Calculated properties

Q: What does phonons alone in PBEsol, at 300 K give for trigonal CsCaAuHg3 intermetallic (P3m1)?
A: The electron mean free path λ (300 K) is 4.9 nm.

Q: What does DD-r2SCANH with spin-orbit coupling give for YSc2Se3Cl3 (Pmmn)?
A: The calculated band gap is 3.15 eV.

Q: What does r2SCAN+rVV10 give for tetragonal SrAtF (P4/nmm)?
A: The formation energy per atom is -3.03 eV atom⁻¹.

Task: estimate the r2SCAN+rVV10 result for cubic mercury aluminum selenide HgAl2Se4 (Fd-3m).
Answer: electron effective mass m* 0.08 m₀

Task: estimate the HSE06 hybrid DFT result for rhombohedral thallium calcium fluoride Tl4CaF6 (R-3).
Answer: calculated band gap 4.22 eV

Task: estimate the r2SCAN meta-GGA result for the orthorhombic Nb3GeC(131) surface (Cmcm).
Answer: E_surf 2.19 J/m²

Task: estimate the r2SCAN meta-GGA result for YCH (C2/m).
Answer: mean atomic volume 13.0 A^3/atom

Task: estimate the r2SCAN meta-GGA result for Nb2CS MAX phase (P63/mmc).
Answer: density 7.15 g/cc, energy of cohesion 6.74 eV atom⁻¹ and density of states at the Fermi level 0.454 per eV per atom

Task: estimate the DFT (PBE) result for MgRh2Si2 (I4/mmm).
Answer: density 6.00 g/cc, energy relative to the most stable decomposition products -50 meV per atom, energy of cohesion 5.13 eV atom⁻¹ and density of states at the Fermi level 0.40 per eV per atom

Task: estimate the r2SCAN meta-GGA result for trigonal lithium silver palladium chloride LiAgPdCl6 (P312).
Answer: formation energy per atom -0.87 eV atom⁻¹

Q: What does r2SCAN meta-GGA give for tetragonal Zn2PF (I-42d)?
A: The mean atomic volume is 17.4 A^3/atom.

Task: estimate the r2SCAN meta-GGA result for orthorhombic SrPdZn2 intermetallic (Cmcm).
Answer: solar absorptance of a flat surface 31 %, plasmonic figure of merit −ε′/ε″ at 532 nm 1.03, R(532 nm) 65 %, T_vis (daylight, 10 nm thick film) 41 % and difference in reflectivity between polarization directions at a wavelength of 532 nm 27 points

Task: estimate the PET-OMat, Reuss's bound at 300 K, on a structure that the potential relaxed and DFT didn't result for MgNi2O4 (P2/m).
Answer: Reuss-averaged bulk modulus BR at 300 K (ML potential) 127 GPa

Q: What does r2SCAN meta-GGA give for trigonal magnesium beryllium phosphide MgBe2P2 (P-3m1)?
A: The density is 2.43 g/cc, the energy relative to the most stable decomposition products is -81 meV per atom and the energy of cohesion is 3.79 eV atom⁻¹.

Q: What does r2SCAN+rVV10 give for tetragonal sodium cadmium selenide Na2CdSe2 (I-42d)?
A: The mean atomic volume is 25.5 A^3/atom.

Q: What does r2SCAN+rVV10 give for tetragonal CsCd2AsI2 (P-4m2)?
A: The energy separation between the highest and second-highest valence bands at the VBM k-point is 0.49 eV, the smallest splitting between the lowest and next conduction bands near the conduction band minimum is 1.42 eV, the minimum splitting between the top two valence bands near the VBM is 0.17 eV, the splitting between the spin-up and spin-down conduction band minima is 0.00 eV and the splitting between the spin-up and spin-down valence band maxima is 0.00 eV.

Task: estimate the r2SCAN+D4 result for orthorhombic LuSeCl (Pmmn).
Answer: static dielectric constant ε0 10.5

Task: estimate the r2SCAN meta-GGA result for Sr2FeO3 (Immm).
Answer: density 5.18 g/cc, energy relative to the most stable decomposition products 36 meV per atom and energy of cohesion 5.29 eV atom⁻¹

Task: estimate the r2SCAN meta-GGA result for cubic LiSn intermetallic (Pm-3m).
Answer: solar absorptance of a flat surface 9 %, plasmonic figure of merit −ε′/ε″ at 800 nm 4.45, R(800 nm) 94 %, T_vis (daylight, 10 nm thick film) 35 %, difference in reflectivity between polarization directions at a wavelength of 800 nm 0 points and ratio of the second-largest to the largest principal plasma energy 1

In the lab, Ni3Si (Pm-3m) shows a formation enthalpy of -149 kJ/mol, or -0.386 eV/atom (298 K).
Q: What does DFT (PBE) give for Ni3Si (Pm-3m)?
A: The formation energy per atom is -0.46 eV atom⁻¹.

Q: What does r2SCAN+rVV10 give for hexagonal lithium gold nitride Li10AuN3 (P-6m2)?
A: The magnetic moment per atom is 0.00 Bohr magnetons per atom.

Q: What does r2SCAN+rVV10 give for orthorhombic PbSn4SiO4(PO4)2 (Iba2)?
A: The formation energy per atom is -2.07 eV atom⁻¹.

Q: What does r2SCAN, from the Fermi surface give for orthorhombic vanadium cobalt boride VCoB2 (Pnma)?
A: The average Drude plasma frequency is 2.09 eV.

Task: estimate the r2SCAN meta-GGA result for monoclinic palladium zirconium selenide PdZr2Se4 (Pm).
Answer: formation energy per atom -1.32 eV atom⁻¹